Computed values

Q: What does r2SCAN molecular dynamics give for the recoil ejection of CuS from the surface of initially clean Cu(111) with 1.5 S atoms added per nm² (single trajectory, E<sub>recoil</sub> = 9.019 eV, whole-group kick of CuS (shared ligands counted) outward along the surface normal, 9 Cu-Cu + 2 S-Cu anchoring bonds, Cu depth 1.60 Å below the highest atom, 0.66 nm² cell at 0 K)?
A: The change in CuS height from 0 to 13.61 fs is 0.570 Å, the change in CuS height from 0 to 26.54 fs is 1.06 Å, the change in CuS height from 0 to 39.99 fs is 1.53 Å, the change in CuS height from 0 to 57.45 fs is 2.06 Å, the change in CuS height from 0 to 74.33 fs is 2.52 Å and the change in CuS height from 0 to 95.02 fs is 3.00 Å.